{"compound": "Fe1 Hf1 Rb1 Te3", "space_group": "P-1", "system": "57Fe Mössbauer resonance", "method": "r²SCAN+rVV10", "mean IS (rel. to alpha-iron) [mm/s]": 0.59}
{"compound": "Co1 O12 Re2 Sr4", "space_group": "R-3m", "method": "r²SCAN+U", "conduction-band effective mass [m_e]": 2.40}
{"compound": "Fe1 O1 Te1", "space_group": "Pmma", "method": "r²SCAN+rVV10", "average volume per atom [Å3/atom]": 17}
{"compound": "HgBiSb", "space_group": "P21/m", "method": "r²SCAN+rVV10", "ρλ along the worst axis [×10⁻¹⁶ Ω m²]": 57.5}